DFT results

crystal & space group & system & functional & wavenumber below which modes carry 50% of the heat in a polycrystal with 100 nm grains [cm⁻¹] & wavenumber below which modes carry 90% of the heat in a polycrystal with 100 nm grains [cm⁻¹] \\
\hline
B6O & R-3m & at 600 K & r2SCAN & 276 & 611 \\